Simulation summary

crystal  symmetry  system  method  remark  result
Sb2/Ag(111)  -  lowest form found, unreacted with the surface  RPBE  the same calculation in r2SCAN+rVV10 missed its lab check  per-atom dissociation energy of the supported cluster into isolated adatoms 0.24 eV; reaction energy for cluster(N) → cluster(N−1) + isolated adatom, all adsorbed 0.47 eV; E_b = (E_slab + n E_atom − E_cluster/slab)/n 2.28 eV
gaseous ZnMe2(NMe3)  -  name: dimethyl(trimethylamine)zinc  binary-encounter-Bethe (BEB) theory on G0W0 levels//ωB97X-D3(BJ)  not checked against measurements  total ionisation cross section σ_ion for 70 eV electrons 21.2 Å²; total ionisation cross section σ_ion for 100 eV electrons 20.9 Å²; total ionisation cross section σ_ion for 200 eV electrons 17.1 Å²; total ionisation cross section σ_ion for 500 eV electrons 10.4 Å²; total ionisation cross section σ_ion for 1000 eV electrons 6.49 Å²
W2N  I41/amd  Fe substitutional on W  optB86b-vdW on r²SCAN geometries  not checked against measurements; the host's order may not be its lowest  dissolution energy of Fe with elemental bulk Fe and W as reference states -0.16 eV
amorphous oxide of Ga and Zn in the atomic ratio 1:1  -  Ga atom (bonded to 4 O; 3.21 Å from the defect) at interstitial H (charge -1; as H on metal; nearest metals Zn at 1.6 Å, Zn at 1.7 Å, Ga at 3.2 Å, Ga at 3.2 Å and Ga at 3.5 Å)  LAK on r²SCAN geometries  such values missed their lab check; a learned potential made the glass; usually not the lowest form at this charge; includes a lasting rearrangement of the glass  NQCC C_Q for Ga-71 13.9 MHz
zinc-blende GaAs  -  vacancy–Te defect pair (V_Ga–Te_As), charge -1, spin 1/2, about Cs symmetry, nucleus: Ga with 4 As at 2.44 to 2.49 Å, 5.95 Å from the atom with the most spin, mean of 2 alike  DD-PBE0 on HSE06 geometries  sensitive to the k-mesh  local spin population from Voronoi analysis 0.018 electrons
amorphous InGaZnO4 with 6.9 OH/nm²  -  reaction O-SiCl3* + H2O → O-SiCl2(OH)* + HCl (co-reactant's ligand exchange; following O-H* + SiCl4 → O-SiCl3* + HCl; the grafted Si is bonded to one O of the surface), 1.16 nm² cell  r²SCAN+rVV10  not checked against measurements; one patch of a glass that a learned potential made  adsorption energy before reaction, E(adsorbed) − E(separated) -0.81 eV; E(separated products) − E(separated reactants) -0.22 eV; reaction energy ΔE, separated reactants → separated products, at the most favorable site found -0.50 eV; energy change from separated reactants to products still adsorbed on the surface -0.58 eV; product desorption energy 0.36 eV
InAlP2 (P-4m2) with Ge on 12.5% of the Al sites (1.4×10²¹ cm⁻³)  -  ordered alloy, periodic array of neutral dopants, at the undoped r2SCAN lattice, no spin-orbit coupling  r2SCAN  not checked against measurements; one dopant per cell can't show mixed charge states  number of free carriers per dopant atom in the host bands 0.00
amorphous indium gallium zinc oxide with an atomic ratio of In:Ga:Zn = 1:4:1  -  O atom (bonded to 1 In, 1 Ga and 1 Zn; 3.29 Å from the defect) at an O vacancy (charge 0; the missing O was bonded to 1 In, 2 Ga and 1 Zn; nearest metals Ga at 1.5 Å, Zn at 1.8 Å, In at 2.3 Å, Ga at 2.8 Å and Zn at 3.1 Å)  r2SCAN  not checked against measurements; a learned potential made the glass; with the core hole its sign may differ  initial-state O 1s core-level binding energy shift relative to the O average in the defect-free film -0.62 eV; initial-state ΔBE(O 1s) vs. the same atom without the defect -0.09 eV
zinc-blende GaP  F-43m  Pt substitutional on Ga, charge -2, spin 1/2, about Cs symmetry, nucleus: P with 4 Ga at 2.35 to 2.38 Å, 5.88 Å from the atom with the most spin  PBEsol on HSE06 geometries  -  local spin population from Voronoi analysis 0.013 electrons
rhombohedral Bi2Se3  R-3m  Cl interstitial defect  DD-RSH-CAM  a lower state may be missing; the guest may have taken a host atom's site; this method missed its lab check  lowest stable charge state -1 e
WF6 on AlN(10-10) capped by one F per surface Al and one H per surface N  -  coverage 1.08 per nm², intact  RPBE-D3//r²SCAN+rVV10  not checked against measurements  E_ads (negative for stable adsorption) -0.41 eV
α-cristobalite SiO2(101) with 4.9 single silanols per nm²  -  band of the Hf-O stretch of OH bonded to Hf (mixed with the motion of the slab's own bonds; Hf-O stretch of O bonded to Hf and Si; 2 modes per cell) at the reacting site after the step O-Hf(C5H5)2Cl* + H2O → O-Hf(C5H5)2(OH)* + HCl (earlier: HfCp2Cl2 binds at O-H and loses Cl as HCl), 1.6 nm² cell  PBEsol  not checked against measurements; another conformer than in r2SCAN+rVV10; the product may have lower forms; less sure, as it couples to atoms that were held; rough, from few k-points  IR intensity per cell summed over both in-plane directions 120 km/mol
ordered Ga0.25Al0.75P  P-43m  Cl interstitial defect, an ordered alloy  r2SCAN  -  nearest-neighbour distance d_NN of Cl (neighbour: P), charge +1 2.11 Å; nearest-neighbour distance d_NN of Cl (neighbour: Al), charge -1 2.30 Å
amorphous indium gallium zinc oxide with an atomic ratio of In:Ga:Zn = 3:2:1  -  Ga atom (bonded to 4 O; 3.19 Å from the defect) at an O vacancy (charge +2; the missing O was bonded to 1 In and 2 Ga; nearest metals In at 2.2 Å, Ga at 2.4 Å, Ga at 3.2 Å, In at 3.7 Å and Ga at 3.8 Å)  HSE06 on r²SCAN geometries  such values missed their lab check; a learned potential made the glass  NQCC C_Q for Ga-71 22.3 MHz
orthorhombic SrBi2Ta2O9  Cmc21  N interstitial defect  r2SCAN  a lower state may be missing; the spin is unsure  number of unpaired spins in charge state +5 0.0; number of unpaired spins in charge state +3 0.0; number of unpaired spins in charge state 0 1; number of unpaired spins in charge state -1 0.0; number of unpaired spins in charge state -3 0.0; N site-projected magnetic moment inside the PAW augmentation sphere, defect charge 0 0.38 Bohr magnetons
ordered AlSb0.5As0.5  P-4m2  H substitutional on As, an ordered alloy  r²SCAN+rVV10  -  number of unpaired spins in charge state 0 0.0; number of unpaired spins in charge state -1 1; H site-projected magnetic moment inside the PAW augmentation sphere, defect charge -1 0.00 Bohr magnetons
Si segregated to the Σ3(110) twist grain boundary of bcc W  -  substituting on the most compressed W site, one solute atom per 0.85 nm²  r2SCAN  this method missed its lab check  segregation energy relative to a substitutional site in bulk W (negative = favorable segregation) -0.03 eV
monoclinic HfO2  -  N–N defect pair (N_O–N_O), on the O site with 3 Hf neighbours at a mean 2.08 Å and the O site with 3 Hf neighbours at a mean 2.08 Å, net spin 2 μB at charge +2 and 1 μB at charge +1  DD-r²SCAN  the spin is unsure; the host also self-traps holes; such values missed their lab check  0 K emission peak width (FWHM) for capture of a VBM hole by the +1 charge state 0.58 eV
wurtzite GaN  P63mc  As on N's site next to interstitial N, net spin 0 μB at charge +3 and 1 μB at charge +2  HSE06  it has rearranged away from the named sites; one charge is never the lowest (negative U); such values missed their lab check  relaxation energy in charge state +3, from the equilibrium geometry of charge state +2 1.62 eV
initially bare tetragonal SrTiO3(001), SrO-ended, after replacing 0.8 O per nm² by S  -  1.21 nm² cell  r²SCAN+rVV10  -  Q_Bader (mean, before modification) of surface Sr that ends up bonded to 1 added S 1.61 e; ⟨q_Bader⟩ after modification, surface Sr coordinated by 1 added S 1.60 e; average backbond length to O before the modification for surface Sr bound to 1 of the added S (intact backbonds only) 2.671 Å; mean Sr–O back-bond length after modification, intact back bonds of surface Sr bonded to 1 added S 2.703 Å
amorphous oxide of In and Ga in the atomic ratio 2:1  -  In atom (bonded to 6 O; 2.47 Å from the defect) at an O vacancy (charge 0; the missing O was bonded to 4 In; nearest metals In at 1.8 Å, In at 1.9 Å, In at 2.4 Å, In at 2.5 Å and Ga at 3.5 Å)  LAK on r²SCAN geometries  such values missed their lab check, which had only other elements; a learned potential made the glass  quadrupole coupling constant C_Q of ¹¹⁵In 255 MHz
gas-phase addition of H2S to MoO2Br2 to form MoO(OH)(SH)Br2  -  -  r²SCAN-D4//ωB97X-D3(BJ)  not checked against measurements  heat of reaction ΔH at 298 K 15.3 kJ/mol
cubic Y2O3  Ia-3  Sb substitutional on Y, on the Y site with 6 O neighbours at a mean 2.28 Å, net spin 1 μB at charge -3 and 0 μB at charge -4  DD-r²SCAN  it has rearranged away from the named sites; one charge is never the lowest (negative U); the same atoms are lower as another defect; such barriers missed their lab check, and real ones can be far lower  electron capture barrier E_b (classical, CCD, initial charge state q = -3) 0.00 eV; ΔE_b for e⁻ capture (Marcus), initial charge state -3 0.00 eV
Si–Si bond cleavage by aqueous NH2O⁻ at the (100)-like SiF2-Si edge site of the H-terminated Si10 cage cluster  -  3 further explicit waters, etchant at 1 mol/L, associative path  LC-ωPBE-D3(BJ)/SMD//B3LYP-D4  this method missed its lab check  ΔG(separated reactants → product complex) at 25 °C -128.4 kJ/mol